Computed values

## ordered Sn0.5Ge2.5N4 [No. 166], -1.6% biaxial strain in the (11-20) plane
PBEsol results
total energy per atom referenced to zero strain: 8.975 meV atom⁻¹
mean in-plane stress (negative in compression): -8.452 GPa

## ordered Hf0.6Ti0.4N [No. 12], +1.5% biaxial strain in the (100) plane
PET-OMAD-S (machine-learned potential) results
total energy per atom referenced to zero strain: 6.926 meV atom⁻¹
mean in-plane stress (negative in compression): 6.719 GPa

## rock-salt CaO [No. 225], +2% biaxial strain in the (001) plane
PET-MAD-S 1.6 (machine-learned potential) results
total energy per atom referenced to zero strain: 7.717 meV atom⁻¹
mean in-plane stress (negative in compression): 4.268 GPa

## ordered Sb2Se2.5S0.5, sheet, -0.8% uniaxial strain in its plane, at right angles to a shortest lattice vector
PBEsol results
total energy per atom referenced to zero strain: 0.198 meV atom⁻¹
σ2D (uniaxial, tensile positive): -0.241 N/m

## rutile GeO2 [No. 136], -1% uniaxial strain along [001]
rigid-ion Morse (force field) results
total energy per atom referenced to zero strain: 1.410 meV atom⁻¹
uniaxial stress (tension positive): -4.842 GPa

## YSc2N3 [P4/mmm], -0.75% biaxial strain in the (100) plane
PBEsol results
total energy per atom referenced to zero strain: 2.171 meV atom⁻¹
mean in-plane stress (negative in compression): -3.374 GPa

## Si3C5 [P-43m], -2.25% biaxial strain in the (001) plane, other dimensions held
PBE results
total energy per atom referenced to zero strain: 18.14 meV atom⁻¹
mean in-plane stress (negative in compression): -14.45 GPa

## CoPtCu6 [No. 187], +1.5% biaxial strain in the (0001) plane
EAM (force field) results
total energy per atom referenced to zero strain: 4.623 meV atom⁻¹
mean in-plane stress (negative in compression): 4.001 GPa

## ordered Sn0.5Ge0.5Te [No. 166], +1.2% biaxial strain in the (0001) plane
LDA results
total energy per atom referenced to zero strain: 2.311 meV atom⁻¹
mean in-plane stress (negative in compression): 1.054 GPa

## LiAg3Cl2Br2 [No. 99], -1% uniaxial strain along [100]
GFN1-xTB (tight binding) results
total energy per atom referenced to zero strain: 0.128 meV atom⁻¹
uniaxial stress (tension positive): -0.189 GPa

## WO3 [Cmcm], -2% uniaxial strain along [100]
r2SCAN results
total energy per atom referenced to zero strain: 3.137 meV atom⁻¹
uniaxial stress (tension positive): -3.394 GPa

## NbTi3C4 [No. 47], -2.4% biaxial strain in the (001) plane
PET-OMAD-S (machine-learned potential) results
total energy per atom referenced to zero strain: 20.34 meV atom⁻¹
mean in-plane stress (negative in compression): -13.98 GPa

## Zn7S4Se3 [No. 160], -0.8% biaxial strain in the (0001) plane
Stillinger-Weber (force field) results
total energy per atom referenced to zero strain: 1.133 meV atom⁻¹
mean in-plane stress (negative in compression): -1.092 GPa

## K2NiF4-type Ba2SnO4, -3.6% biaxial strain in the (001) plane
CHGNet 0.3.0+D3(BJ) (machine-learned potential) results
total energy per atom referenced to zero strain: 25.19 meV atom⁻¹
mean in-plane stress (negative in compression): -7.609 GPa

## Li4Mg2SiSn [Cmm2], -1% uniaxial strain along [001]
PBEsol results
total energy per atom referenced to zero strain: 0.283 meV atom⁻¹
uniaxial stress (tension positive): -0.443 GPa

## ZnCdHg2S2Te2 [No. 156], -2% biaxial strain in the (0001) plane
Stillinger-Weber (force field) results
total energy per atom referenced to zero strain: 6.682 meV atom⁻¹
mean in-plane stress (negative in compression): -2.015 GPa

## Nb5Ti3N8 [No. 10], -2% uniaxial strain along [010]
MACE-MPA-0 (machine-learned potential) results
total energy per atom referenced to zero strain: 3.467 meV atom⁻¹
uniaxial stress (tension positive): -5.438 GPa

## cubic SrTiO3 [Pm-3m], +2% biaxial strain in the (001) plane
r2SCAN results
total energy per atom referenced to zero strain: 10.72 meV atom⁻¹
mean in-plane stress (negative in compression): 7.184 GPa

## InGa2ScN4 [No. 111], -1% uniaxial strain along [100]
PBEsol results
total energy per atom referenced to zero strain: 0.414 meV atom⁻¹
uniaxial stress (tension positive): -0.928 GPa

## GaBN2 [No. 156], -0.8% biaxial strain in the (0001) plane
r2SCAN results
total energy per atom referenced to zero strain: 2.132 meV atom⁻¹
mean in-plane stress (negative in compression): -4.504 GPa

## Hf2ZrTiO8 [No. 25], +2% biaxial strain in the (001) plane, other dimensions held
PBE results
remark: doubtful
total energy per atom referenced to zero strain: 11.99 meV atom⁻¹

## CdZnSi2O6 [No. 146], +4.5% biaxial strain in the (0001) plane
PET-OMat-S (machine-learned potential) results
total energy per atom referenced to zero strain: 54.61 meV atom⁻¹
mean in-plane stress (negative in compression): 17.02 GPa

## Cd3ZnTe2Se2 [No. 38], -2.4% uniaxial strain along [001]
PET-OMAD-S+D3(BJ) (machine-learned potential) results
total energy per atom referenced to zero strain: 1.322 meV atom⁻¹
uniaxial stress (tension positive): -0.574 GPa

## Cd2HgS2Se [No. 156], +0.8% biaxial strain in the (0001) plane
PBE results
total energy per atom referenced to zero strain: 0.813 meV atom⁻¹
mean in-plane stress (negative in compression): 0.683 GPa